Computed values

* bare monoclinic-phase HfO$_{2}$ (001) substrate, C atom (bonded to 2 H, C and Zn) of intact adsorbed ZnEt2, surface coverage 0.95 nm⁻²: r2SCAN+rVV10 (remark: the surface is metastable, as it has a lower form) shortest bond length C-H 1.09 Å, longest bond length C-H 1.10 Å, bond length C-C 1.53 Å, bond length C-Zn 2.00 Å, height above the adsorbate-free surface's top heavy atom 1.9 Å
* the reaction SiHCl3* → SiCl3* + H* on Si-terminated tetragonal MoSi2(112) precovered with 19.4 Mo per nm², 1.24 nm² cell: optB88-vdW//rev-vdW-DF2 (remark: the same calculation in rev-vdW-DF2 missed its lab check on clean surfaces' barriers; the path may rise further; only an estimate, as no saddle converged; further bonds break past the saddle) energy of the transition state relative to the gas-phase reactant -0.92 eV
* the transition state of the gas-phase protolysis Ti(OH)2I2 + H2O → Ti(OH)3I + HI, singlet path: ωB97X-D3(BJ) magnitude of the imaginary frequency 759 cm-1, total Hirshfeld charge on the first reactant's atoms -0.05 e
* m-zirconia, Ta substitutional on Zr neighboring a N substitutional on O, charge +1, spin 1/2, on the O site with 3 Zr at a mean 2.09 Å, about C1 symmetry, nucleus: Zr with 6 O at 2.06 to 2.25 Å and 1 N at 2.18 Å, 2.18 Å from the atom with the most spin: PBEsol on HSE06 geometries (remark: not checked against measurements; this charge is never the stable one) quadrupole coupling eQVzz/h of ⁹¹Zr -24.0 MHz
* α-AlF$_{3}$(01$\bar{1}$2) at its sixfold-coordinated site, reaction AlCl3* → Al vacancy + AlCl3(g) at a top Al atom (originally bonded to 6 F), cell area 1.92 nm²: HSE06-D3(BJ)//r2SCAN+rVV10 (remark: not checked against measurements; a state may be metastable) desorption energy of the etch product 3.65 eV
* amorphous In-Ga-Zn oxide (In:Ga:Zn = 3:2:1), O atom (bonded to 1 Ga and 2 Zn; 3.31 Å from the defect) at an O vacancy holding one H (charge +1; as H on metal; the missing O was bonded to 2 In, 1 Ga and 1 Zn; nearest metals In at 2.0 Å, In at 2.1 Å, Ga at 2.7 Å, Zn at 2.9 Å and Zn at 3.0 Å): LAK on r2SCAN geometries (remark: such values missed their lab check; a learned potential made the glass) quadrupole coupling C_Q of ¹⁷O 4.71 MHz
* w-aluminum nitride, interstitial H atom neighboring a Zn substitutional on Al, total spin moment of 1 μB in the +1 charge state and 0 μB in the 0 charge state: HSE06 (remark: from an extrapolated curve; such barriers missed their lab check, and real ones can be far lower) Marcus capture barrier (hole capture at charge 0) 0.09 eV
* amorphous In-Ga-Zn-O (In:Ga:Zn = 4:2:3), O atom (bonded to 1 In and 2 Zn; to 1 In, 1 Ga and 2 Zn without the defect; 2.81 Å from the defect) at an O vacancy holding one H (charge -1; as H on metal; the missing O was bonded to 1 In, 1 Ga and 1 Zn; nearest metals Ga at 1.8 Å, Zn at 2.5 Å, In at 2.6 Å, Zn at 3.0 Å and In at 3.5 Å): r²SCAN (remark: such values missed their lab check; a learned potential made the glass; it may ionize in a larger cell; metals trap two of the electrons, and in HSE06 such forms are almost never as stable as charge +1) quadrupole coupling C_Q of ¹⁷O 3.85 MHz, field-gradient asymmetry η 0.79
* bixbyite In2O3 (Ia-3), As on O's site, net spin 1 μB at charge +2 and 0 μB at charge +1: HSE06 (remark: it has rearranged away from the named sites; one charge is never the lowest (negative U); such values missed their lab check) relaxation energy (charge +2, from the geometry of charge +1) 0.76 eV, Huang Rhys factor (charge +2, from the geometry of charge +1) 24, effective phonon energy (charge +2, along the +2/+1 configuration coordinate) 26 meV, relaxation energy (charge +1, from the geometry of charge +2) 0.81 eV, Huang Rhys factor (charge +1, from the geometry of charge +2) 25, effective phonon energy (charge +1, along the +2/+1 configuration coordinate) 27 meV
* gaseous Sb(SiH3)3, name: tris(silyl)antimony: binary-encounter-Bethe (BEB) theory on G0W0 levels//ωB97X-D3(BJ) (remark: not checked against measurements) electron energy at the peak of the ionization cross section 54 eV
* the reaction Al(Me-amd)I2* → Al(Me-amd)I* + I* on Al-terminated NiAl(100), Me-amd: N,N'-dimethylacetamidinate: rev-vdW-DF2 (remark: this method missed its lab check; close to its periodic image, so may depend on the cell's size; no saddle was found on the path) energy of the proposed path's top relative to the gas-phase reactant -3.50 eV
* Ir(111) with 0.25 ML of O in fcc hollows, (2×2), band of the bend of CH bonded to two C and Ir (mixed with the C-C stretch of CH bonded to two C and Ir; the 3rd highest in wavenumber of 6 such; 2 modes per cell) at the reacting site after the step RuCp2 → Ru(C5H5)* + C5H5*, simulation cell of 1.0 nm²: r2SCAN+rVV10 (remark: such values missed their lab check in r2SCAN+rVV10; the product may have lower forms) harmonic wavenumber (intensity-weighted mean) 1264 cm-1, harmonic wavenumber with D in place of H 1069 cm-1
* α-Al2O3 (R-3c), As on O's site, net spin 1 μB at charge +4 and 0 μB at charge +3: DD-r2SCAN (remark: it has rearranged away from the named sites; an unsure charge correction; such values missed their lab check) emission width at 0 K (electron capture at charge +4) 0.54 eV, emission width at 0 K (hole capture at charge +3) 0.68 eV
* amorphous InGaZnO4, reaction Ga-O + H2O → Ga-OH + H-O of one molecule with one Ga-O bond, at the bond with the lowest transition state found: r2SCAN+rVV10 (remark: barely checked against measurements; a learned potential made the glass; probably about 0.2 eV too low, to judge by coupled cluster on molecules; the search is unsure in glasses with a metal; the molecule may have easier ways to react; a higher saddle may lie on the way; includes the molecule's move from another atom, where it may react more easily) activation barrier (from the molecule's lowest state beside the bond) 0.87 eV
* zinc on the hafnium site near the interface of a-HfO$_{2}$ on a-InGa$_{3}$Zn$_{2}$O$_{8}$, 0.9 Å deep in the a-HfO$_{2}$ layer measured from interface 2, bonded to 6 O: HISS (remark: one site in one model; involves a charge at which the stack's own anions bond to each other; the same calculation in HSE06 missed its lab check) effective correlation energy U (charge -1) -0.91 eV
* low-cristobalite SiO$_{2}$(101) carrying 4.9 single (Q³) SiOH groups per 100 Å², reaction O-H* + Al(OiPr)3 → O-Al(OiPr)2* + iPrOH (first ligand exchange), simulation cell of area 1.63 nm²: r2SCAN+rVV10 (remark: this method missed its lab check on barriers) activation barrier (from the adsorbed state) 0.19 eV, transition-state energy (relative to the separated reactants) -2.00 eV, reverse barrier (from the adsorbed products) 0.73 eV, overall barrier (largest rise from any state to a later one, desorption included) 1.00 eV